Simulation summary

hexagonal barium dichloride by DFT (r2SCAN) → static permittivity 10.8; vs expt.: BaCl2 (Pnma): static permittivity = 9.81 (298 K)
Mo₂RhCo [Pmmm, No. 47] by hybrid DFT (HSE06) → lowest optical phonon at the zone centre (negative if imaginary) 142.1 cm⁻¹